Within r²SCAN, CuGaAl (space group F-43m) is found to have a bulk elastic modulus of 106 GPa.

ScPSe3S (space group P-1) was studied in r²SCAN+rVV10, where its bulk elastic modulus equals 23 GPa.